With PBEsol, we obtain for the (110) surface of PdAuSn (I4mm) (7.5 Å film) an electronic DOS in a window of about ±0.2 eV centered on the Fermi energy of 0.422 states/eV per atom.

Calculations on a (101) slab of Al6Ag (#139) (thickness t = 8.6 Å) with r2SCAN+D4 yield an electronic DOS in a window of about ±0.2 eV centered on the Fermi energy of 0.400 states/eV per atom.

With MACE-MPA-0 (machine-learned potential), we obtain for the point defect Ta_Sc (next to 8 Ag) in Ag4RhSc5 (#123) (site fraction 1/20) a ΔE_sub of 2.06 eV.

With optPBE-vdW, we obtain for V substituting for Mn in CoMnO3 (R-3) (1 in 8) a net spin magnetic moment per cell of 2 μB and a largest atomic spin magnetic moment of 2.573 μB.

Calculations on the (110) surface of Ti4Ta2C5 (C2/m) (8.8 Å film) with AM05 yield a work function φ of 2.39 eV.

With HSE06, we obtain for Al5Rh4Ta (#123) a theoretical VBM–CBM gap of 0.00 eV.

Calculations on a (001) slab of AgPd4 (#71) (thickness t = 13.8 Å) with HSE06 yield an electronic DOS in a window of about ±0.2 eV centered on the Fermi energy of 0.903 states/eV per atom.

With PBEsol, we obtain for a sheet of TaW2SnS8 a work function φ of 5.82 eV.